When O on As's site in zinc-blende GaAs in F-43m (charge 0, spin 1/2, about C3v symmetry, nucleus: As with 4 Ga at 2.45 to 2.46 Å, 6.21 Å from the atom with the most spin, mean of 3 alike) is calculated with PBEsol on HSE06 geometries (remark: this charge is never the stable one; the isotropic part lacks core polarization; in a test radical the isotropic part was over 25% off the all-electron value), the ⁷⁵As isotropic hyperfine coupling constant a_iso is 53.9 MHz and the axial hyperfine interaction parameter b for ⁷⁵As (where A∥ = a + 2b) is 5.02 MHz.